Computed values

Calculations on Ta diffusion via vacancies in ScAl (Pm-3m, #221) (occupying the Al lattice site, associated with a missing Al atom) with DFT-r2SCAN (remark: not checked against measurements) yield a binding energy of the solute–vacancy pair (positive values mean binding) of -0.14 eV.

With PBEsol on r2SCAN geometries, we obtain for Zr migration by the vacancy mechanism in MoP (P-6m2) (on Mo's site, paired with a vacancy of Mo) (remark: not checked against measurements; a structure wasn't relaxed in its final electronic state) a binding energy of the solute–vacancy pair (positive values mean binding) of 0.04 eV.